Calculated properties

Within rev-vdW-DF2, Co(iPr-amd)2 adsorbed on Si-terminated CoSi2(111) precovered with 4.0 I per nm² (1.49 nm² cell, iPr-amd: N,N'-diisopropylacetamidinate) is found to have a longest Co-C bond length in the adsorbate of 2.37 Å, a longest C–C bond in the adsorbed species of 1.54 Å, a longest Co-N bond length in the adsorbate of 1.91 Å and a longest C-N bond length in the adsorbate of 1.46 Å.